DFT results

monoclinic In4PAsSb2 in Cm, No. 8, (001) biaxial strain, ε = +1% by PBEsol => energy relative to the unstrained structure 1.423 meV atom⁻¹, average in-plane stress (σ_xx + σ_yy)/2 (tensile > 0) 0.756 GPa